DFT results

r2SCAN run on Zr3Ni2Si3 (#63) finished: net moment = 0.0 μB/atom
r2SCAN run on CsTa3S6 (#193) finished: net moment = 0.0 μB/atom
HSE06+D3 run on MgZn3(SeH)Se3Cl (#11) finished: net moment = 0.0 μB/atom
r2SCANh run on NbPtAl (F-43m) finished: net moment = 0.0 μB/atom
r2SCAN run on Ta4FeSi3 (I4/mcm) finished: net moment = 0.0 μB/atom
r2SCAN+rVV10 run on SnGe4Si3 (#186) finished: net moment = 0.0 μB/atom
r2SCAN run on Cd2SiO4 (Pnma) finished: net moment = 0.0 μB/atom
r2SCAN+rVV10 run on NaCu2Sn (#164) finished: net moment = 0.0 μB/atom
r2SCAN run on Li2ScHfN3 (#11) finished: net moment = 0.0 μB/atom
r2SCAN+rVV10 run on Cs2In2SiSe6 (#140) finished: net moment = 0.0 μB/atom
r2SCAN run on Fe2GaB2 (Cmmm) finished: net moment = 0.6 μB/atom
r2SCAN run on Pr3SbSe3 (#161) (remark: 4f moments left out) finished: net moment = 0.0 μB/atom
r2SCAN run on Ga3BN4 (Cm) finished: net moment = 0.0 μB/atom
r2SCAN run on NaSrCaSiO4F (#69) finished: net moment = 0.0 μB/atom
r2SCAN run on Ba2Mo2O3(O2)F8 (#1) finished: net moment = 0.0 μB/atom
rev-vdW-DF2 run on BeS (Pnma) finished: net moment = 0.0 μB/atom